DFT results

According to HSE06, tin atom replacing silicon in a free-standing MoSi2N4 monolayer (remark: such sites, shapes and spins missed their lab check) has a N_↑ − N_↓ (q = 0) of 0.0 μB, a nearest-neighbor Sn–N distance in charge state 0 of 1.98 Å, a net atomic charge of Sn from Bader analysis, charge state 0 of 2.17 e, a N_↑ − N_↓ (q = -1) of 1 μB, a nearest-neighbor Sn–N distance in charge state -1 of 2.17 Å and a net atomic charge of Sn from Bader analysis, charge state -1 of 1.27 e.